Compound & Space group & Case & Functional & Remark & Result \\
\hline
HfSnS3Se & Cm, no. 8 & +2% (001) biaxial strain & PBE+D3(BJ) & doubtful & DOS near E_F (about ±0.2 eV) 0.088 states/eV per atom \\
Pb2ZrTiO6 & P4/mmm, no. 123 & - & mBJ & - & hole conductivity effective mass (directional harmonic mean) 0.549 m_0 \\
Cd3BiNAs2 & P-6m2, no. 187 & at 1.5 GPa & DFT-LDA & - & DOS near E_F (about ±0.2 eV) 0.245 states/eV per atom \\
Cu2AlSb & Pmn21 & -1.5% uniaxial strain along [001] & PET-OMat-S (machine-learned potential) & - & total energy per atom referenced to zero strain 1.190 meV per atom; uniaxial tensile stress (negative in compression) -1.606 GPa \\